Calculated properties

| Formula | Symmetry | System | Theory | Remark | Result |
|---|---|---|---|---|---|
| As2Se3 | C2/m | neutral Se vacancy (site 3 of 3), 30-atom cell, As-rich | DFT (LDA) | doubtful: it includes the strain energy of another functional's geometry | ΔE_f 1.31 eV |
| monoclinic ZnSnAsP | Cc | - | DFT-PBEsol | - | ΔH_f -0.17 eV atom⁻¹ |
| trigonal ordered SnS1.5Se0.5 | P3m1 | I_S center (site 2 of 6), x_I = 5.56% | PBE+D3(BJ) | doubtful | total spin magnetic moment of the cell 0.317 μB; maximum local spin moment 0.025 μB |
| trigonal PtCuAl3 | P3m1 | neutral V_Pt center, (0001) biaxial strain ε = +2%, 45-atom cell, relative to the pure elements | DFT-r2SCAN | doubtful: it includes the strain energy of another functional's geometry | ΔE_f 3.64 eV |
| B2 FeCo(110) slab | Pm-3m | film 5.9 angstroms in thickness | PET-OMat-S (machine-learned potential) | - | surface energy 2.35 J m-2 |
| trigonal ordered Mg0.5Zn0.5O | P3m1 | neutral V_Mg center, periodic cell with 36 atoms | DFT-PBEsol | - | total spin magnetic moment of the cell 1.999 μB; maximum local spin moment 0.250 μB |
| tetragonal Ca6PBiCl6 | P4/mmm | neutral P_Cl center (site 3 of 3), periodic cell with 28 atoms | DFT-PBE | doubtful: the moment doesn't fit the electron count, so bands are partly filled on this k-mesh | calculated widest band gap in the vicinity of the Fermi level 1.115 eV; calculated gap between the highest occupied and lowest unoccupied levels 0.000 eV |
| trigonal Cd2PCl(11-20) slab | P3m1 | film 6.4 angstroms in thickness | DFT (LDA) | - | conduction band minimum below the vacuum level 4.65 eV |
| phenacite-type germanium(IV) nitride | - | C_N center (site 1 of 2), substitution level 1/16 | DFT-PBEsol | - | total spin magnetic moment of the cell 1 μB; maximum local spin moment 0.241 μB |
| tetragonal lanthanum vanadate(110) slab | - | film 7.9 angstroms in thickness | DFT-r2SCAN | - | conduction band minimum below the vacuum level 4.12 eV |
| ferroselite (iron diselenide) | - | (100)-oriented surface, film 11.7 angstroms in thickness | DFT (LDA) | doubtful | surface energy 1.94 J m-2 |
| LiScTe4 | P21/c | (001) surface, 7.0 Å film | DFT-PBEsol | - | ionisation energy 4.86 eV |
| cadmium sulphide | - | (11-20) slab, ca. 8 Å thick, outermost sulfur exchanged for tellurium | DFT (LDA) | - | ionisation energy 5.86 eV |
| titanium mononitride | - | - | DFT-PBEsol | - | density of states within about 0.4 eV of the Fermi energy 0.429 states/eV per atom |
| rhombohedral CrMnTe2(11-20) slab | R3m | film 4.4 angstroms in thickness | MACE-MPA-0 (machine-learned potential) | - | surface energy 0.27 J m-2 |
| triclinic Cu2ZnSnSeS3 | P1 | - | DFT-PBEsol | - | ΔE_mix vs. I-4 Cu2ZnSnS4 and I-4 Cu2ZnSnSe4 3.082 meV/atom |
| tetragonal Pb4SnS4Se | I4mm | - | DFT-PBEsol | doubtful: it includes the strain energy of another functional's geometry | ΔH_f -0.52 eV atom⁻¹ |
| silicon | - | neutral F_i center, 32-atom supercell, elemental reference states | DFT-PBEsol | - | ΔE_f -1.56 eV |
| hexagonal TaW3Se8 | P-6m2 | P_Se center (site 2 of 4), x_P = 4.17% | GFN1-xTB (tight binding) | - | density of states within about 0.4 eV of the Fermi energy 0.373 states/eV per atom |
| trigonal Pb3C2Ge | P3m1 | - | DFT-r2SCAN | - | density of states within about 0.2 eV of the Fermi energy 0.227 states/eV per atom |
| CoCu2 | I4/mmm | - | DFT-PBE | - | density of states within about 0.2 eV of the Fermi energy 0.811 states/eV per atom; mean Fermi velocity ⟨v_F⟩ 3.560 10⁵ m/s; spin polarization around the Fermi energy -62.05 %; maximum local spin moment 1.667 μB; modulus of rigidity (Hill average) 54.73 GPa; Young's modulus (Voigt–Reuss–Hill average) 146.7 GPa |
| GeC2Si3N8 | Pm | - | DFT (LDA) | - | ΔH_f -0.60 eV atom⁻¹ |
| Ta4Nb2N3 | C2/m | Sb substituting for Ta, 8.33% Sb | DFT-r2SCAN | - | unit-cell edge length a 5.331 angstrom; cell parameter along the b axis 9.240 angstrom; lattice parameter c 4.973 angstrom; mean distance between the dopant and its 3 nearest neighbours 2.484 angstrom; relative change in mean atomic volume 1.715 % |
| cubic TiAg3(111) slab | Pm-3m | film 7.1 angstroms in thickness | DFT-PBEsol | - | work function 4.29 eV |